1. (001) AuO surface (space group C2/c, monoclinic), slab thickness = 10.2 Å: mBEEF density of states within about 0.2 eV of the Fermi level 0.702 states/eV per atom
2. La2PdGa10, (101) film, about 13 Å thick (on the ordered crystal's own axes), with Ge for the outermost Ga: HSE06 density of states within about 0.2 eV of the Fermi level 0.254 states/eV per atom
3. CaPdAg (space group Imma, orthorhombic): WC density of states within about 0.4 eV of the Fermi level 0.346 states/eV per atom
4. GeSi13C2 (space group Cm, monoclinic), P_Si (site 1 of 10), on 1 of 26 sublattice sites: HSE06 density of states within about 0.4 eV of the Fermi level 0.099 states/eV per atom